| Compound | Case | Functional | Remark | Activation barrier (from the adsorbed state) [eV] | Transition-state energy (relative to the separated reactants) [eV] | Reverse barrier (from the adsorbed products) [eV] | Overall barrier (largest rise from any state to a later one, desorption included) [eV] |
|---|---|---|---|---|---|---|---|
| Cl-terminated Si(001)-(2×1) with rebonded SB steps | reaction GeH4(g) + Cl* → H* + GeH3Cl(g) (exchange with a surface group; the two bonds swap partners) at a surface Si atom that is rebonded to a step, in-plane supercell area 4.73 nm² | rev-vdW-DF2//r2SCAN+rVV10 | not checked against measurements | 1.50 | 1.28 | 1.15 | 1.50 |
| alpha-cristobalite SiO2 (101) surface, single silanol coverage 4.9 /nm² | reaction O-Ta(NMe2)4* + H2O → O-Ta(NMe2)3(OH)* + HNMe2 (co-reactant's ligand exchange; following O-H* + Ta(NMe2)5 → O-Ta(NMe2)4* + HNMe2; the grafted Ta is bonded to one O of the surface), in-plane supercell area 1.63 nm² | r2SCAN+rVV10 | this method missed its lab check on barriers | 0.30 | -0.40 | 1.05 | 1.02 |